According to HSE06, a sheet of Sn2SeTe has an electron affinity of 3.3 eV.
According to PBEsol0, Pb3Sn2HgS6 (space group C2/m) has a computed smallest direct gap of 1.027 eV.
At the PET-OMat-S+D3(BJ) (machine-learned potential) level, C4H5BrN2O (space group P-1) shows a lowest optical phonon at the zone centre (negative if imaginary) of 57.55 cm⁻¹.
At the HSE06 level, Mn3Sn2 (space group Pnma) (-2.25% biaxial strain in the (001) plane) (remark: doubtful) shows a volume of 20 Å³/atom.
According to r2SCAN, CrPt2Al (space group P4/mmm) (on the lattice of CrPt2Ga) has a magnetic moment of 0.0 μB/atom.
According to LAK, TaNbV2Cr2 (space group Imm2) has a density of states within about 0.2 eV of the Fermi level of 0.431 states/eV per atom.
According to HSE06, Sr2IrH5 (space group I4mm) has a computed smallest direct gap of 1.240 eV.
At the r²SCAN+D3(BJ) level, C8H7BrO2Ru (space group P-1) (at 2 GPa) shows a longest distance from H to its first shell of neighbours of 1.091 Å and a change in volume of -12.13 %.
According to HSE06, Li2CrBr4 (space group C2/m) (+1.6% biaxial strain in the (010) plane, other dimensions held) has a magnetic moment of 0.0 μB/atom.
At the PBEsol level, WFeRu6 (space group P4/mmm) (remark: not the ground state) shows a longitudinal speed of sound in a polycrystal of 6.330 km/s, a transverse speed of sound in a polycrystal of 3.487 km/s and an elastic Debye temperature of 487.4 K.
At the PBEsol level, Mn2PdAl3 (space group P4/mmm) (spins alternating (100) planes) shows a density of 6.344 g/cm³ and a mean distance to the nearest neighbour of 2.550 Å.
According to PBEsol, Y2CoPt (space group P4/mmm) (on the lattice of Y2CoNi) has a bulk modulus of 131 GPa.
According to PBEsol+DMFT, TiVHf2S8 (space group P-3m1) has a largest lasting moment of a d shell in the paramagnet of 0.883 μB, a largest instantaneous moment of a d shell of 1.885 μB and a mass enhancement of the quasiparticles of 1.814.
According to SCAN, VPt3 (space group Pmmn) has a density of states within about 0.2 eV of the Fermi level of 0.823 states/eV per atom.
At the r2SCAN level, ordered ZnS0.25Se0.75 (space group Pmm2) shows a density of 5.028 g/cm³, a mean distance to the nearest neighbour of 2.396 Å, a lattice constant a of 3.957 Å, a lattice constant b of 7.921 Å, a lattice constant c of 5.590 Å and a mean distance from the Zn site to its 4 nearest neighbours of 2.424 Å.
At the GW (G₀W₀@HSE06) level, Na2La2SbCl5 (space group I4/mmm) (at 1 GPa) shows a computed smallest direct gap of 0.576 eV.
At the rVV10 level, Hg2ZnS3 (space group P-3m1) (remark: doubtful: it includes the strain energy of another functional's geometry) shows a formation energy of -0.2 eV/atom.
According to vdW-DF-cx, MgRuIn (space group Amm2) has a volume of 17 Å³/atom.
According to r2SCAN, CuCo4Ni3 (space group C2/m) has a density of 9.178 g/cm³, a mean distance to the nearest neighbour of 2.450 Å, a lattice constant a of 16.46 Å, a lattice constant b of 2.462 Å, a lattice constant c of 4.260 Å and a β of the conventional cell of 94.85 °.
At the r²SCAN+D3(BJ) level, ZrPtS4 (space group P2/m) shows a volume of 21 Å³/atom.
At the SCAN+rVV10 level, Hg2Zn3SSe4 (space group R3m) (remark: doubtful: it includes the strain energy of another functional's geometry) shows a formation energy of -0.5 eV/atom.
At the PBEsol level, SrAu2Se2 (space group C2/c) shows a bulk modulus of 43 GPa.
According to HSE06, NaBe4As3 (space group P4/mmm) has a density of 3.617 g/cm³, a mean distance to the nearest neighbour of 2.389 Å, a lattice constant a of 3.711 Å, a lattice constant c of 9.460 Å and a mean distance from the Na site to its 20 nearest neighbours of 3.561 Å.
At the EAM (force field) level, Co2Pd (space group P-3m1) shows a volume of 13 Å³/atom.
At the PBEsol+DMFT level, Fe3CoPt2 (space group P2/m) shows a largest lasting moment of a d shell in the paramagnet of 2.422 μB and a largest instantaneous moment of a d shell of 2.710 μB.
At the PBEsol+DMFT level, Fe6In2SnPb3 (space group Imm2) (at 9 GPa) (remark: not the ground state) shows a computed band gap of 0.0 eV.
According to BEEF-vdW, Sr2Mn4Si3Ge (space group Amm2) (remark: doubtful: it includes the strain energy of another functional's geometry) has a formation energy of -0.3 eV/atom.
At the LAK level, LiFeI4 (space group P2/m) (no spin) (remark: doubtful: it includes the strain energy of another functional's geometry) shows an energy relative to the ferromagnetic start of 1789 meV per Fe atom.
At the HISS+SOC level, C30H20OS (space group P-1) shows a computed smallest direct gap of 2.165 eV.
According to r²SCAN+D3(BJ), C2N2S3 (space group Pnma) (at 4 GPa) has a hole mass (harmonic mean over directions) of 1.911 m_e.
According to MS-PBEl, CrCo3 (space group Pm-3m) has a density of states within about 0.2 eV of the Fermi level of 1.304 states/eV per atom and a mean Fermi velocity of 2.254 10⁵ m/s.
According to GW (G₀W₀@r²SCAN), Ti2N2S (space group Cmc2_1) (+2% uniaxial strain along [001]) has a computed smallest direct gap of 2.782 eV.